First-principles data

## Al3PO7 in R3m, neutral Al monovacancy (VAl), simulation box of 33 atoms
r²SCANh results
theoretical widest DOS gap near the Fermi level EF: 4.647 eV
theoretical HOMO-LUMO gap: 1.837 eV
net μ_spin per cell: 3 Bohr magnetons
maximum atom-resolved spin moment: 0.688 Bohr magnetons